Simulation summary

hcp Co (P63/mmc), interstitial C, in the lowest form on its migration path by RPBE -> m_loc (solute) -0.1 μ_B, defect-induced magnetic moment change ΔM -1.8 μ_B